First-principles data

According to HSE06-D3(BJ)//r2SCAN+rVV10, the reaction Ga-O-H* + SiH(NMe2)3 → Ga-O-SiH(NMe2)2* + HNMe2 (next cycle's ligand exchange; following O-H* + GaMe3 → O-GaMe2* + CH4 and then O-GaMe2* + H2O → O-GaMe(OH)* + CH4 and then O-GaMe(OH)* + H2O → O-Ga(OH)2* + CH4; the grafted Ga is bonded to one O and one OH of the surface) on (101) face of α-cristobalite (SiO2) bearing 4.9 single silanols (≡Si–OH) per square nanometre (cell area 1.63 nm²) (remark: the starting surface has a lower form) has a lowest unoccupied level of the slab (after the step, with any gaseous product gone, relative to vacuum) of -0.87 eV.